According to DFT-PBEsol, a neutral Li vacancy in Cs3Li3As2 (R-3m) (32-atom cell) has a M<sub>tot</sub> per cell of 1 μ_B and a largest atomic spin magnetic moment of 0.170 μ_B.